First-principles data

At the PBEsol on HSE06 geometries level, a V$_{\mathrm{O}}$-C$_{\mathrm{O}}$ pair in hafnium(IV) oxide (HfO$_{2}$) (Pca2$_{1}$, orthorhombic) (charge -1, spin 1/2, on the O site with 3 Hf at a mean 2.10 Å and the O site with 4 Hf at a mean 2.18 Å, about C1 symmetry, nucleus: Hf with 5 O at 2.09 to 2.22 Å and 1 C at 2.10 Å, 3.91 Å from the atom with the most spin) (remark: hardly checked against measurements for such a metal; this charge is never the stable one; the electron may be partly the host's own; the orbital term is left out, and may be large; the isotropic part lacks core polarization) shows a Hf-177 isotropic HFCC of 34.6 MHz and a ¹⁷⁷Hf dipolar HFC A$_{dip}$ (A∥ = A$_{iso}$ + 2A_dip) of 5.71 MHz.